DFT results

| Crystal | Case | Method | Remark | Ionization potential [eV] |
|---|---|---|---|---|
| tin monoselenide | 2D sheet, +6% in-plane biaxial strain | PBEsol | - | 4.96 |
| AgF | sheet, -2% biaxial strain in its plane | r2SCAN | - | 6.22 |
| Ge$_{2}$S$_{3}$Se | 2D sheet, at the lattice parameters of Sn$_{2}$S$_{3}$Se | LDA | - | 6.75 |
| Mo$_{2}$S$_{2}$SeTe | 2D sheet | r2SCAN | doubtful | 5.88 |
| chromium(III) oxychloride | 2D sheet | LAK | - | 6.75 |
| Ti$_{2}$ZrHfSe$_{8}$ | 2D sheet, uniaxial strain of +1% in the sheet plane, transverse to the shortest primitive vector, no Poisson relaxation | N12-SX | - | 5.67 |
| ScInSnTe$_{4}$ | 2D sheet | HSE06 | doubtful | 4.94 |
| aluminum monoselenide | 2D sheet | HSE06@PBE | - | 6.25 |